Calculated properties

Crystal & Space group & Theory & Result \\
\hline
InGe2Se & P3m1 & HSE06+D3 & calculated minimum vertical gap between the valence and conduction bands 0.86 eV; bandgap calculated with spin–orbit coupling (SOC) 0.83 eV; crystal density 5.59 g/cm³; energy relative to the most stable decomposition products 8 meV per atom \\
Fe$_2$RuTe$_3$Se$_3$ & Pmn2$_1$ & r2SCAN+rVV10 & calculated minimum vertical gap between the valence and conduction bands 0.89 eV \\
Mg$_6$GeN$_2$Se & Fm$\bar{3}$m & r2SCAN & calculated minimum vertical gap between the valence and conduction bands 1.91 eV \\
PtIn2Se4 & I4/m & r2SCAN+rVV10 & calculated minimum vertical gap between the valence and conduction bands 2.17 eV \\